First-principles data

According to rev-vdW-DF2, Pb3SnS4 in Pmm2 (-2.4% uniaxial strain along [010]) has a volume per atom of 26 Å3/atom.

According to r2SCAN, orthorhombic PdAgCuS4 in #74 has a density of states within about 0.4 eV of the Fermi energy of 0.438 states/eV per atom.

According to MACE-MPA-0 (machine-learned potential), tetragonal AgIn6Bi in #123 (remark: doubtful: it relaxed to a cell whose proportions differ from the given one's by over 8%) has a volume per atom of 27 Å3/atom.

At the SevenNet-l3i5 (machine-learned potential) level, rhombohedral CdHg3Zn3Te7 in #160 (ε_biax = +2.4% in the (0001) plane, all other strains zero) shows a strain energy of 9.796 meV atom⁻¹ and an avg. in-plane stress (+ = tension) of 1.845 GPa.